- monoclinic BaSr<sub>7</sub>Sn<sub>16</sub> [Pm]: HSE03 mixing energy relative to BaSn<sub>2</sub> and SrSn<sub>2</sub> in the Pnma structure 8.339 meV per atom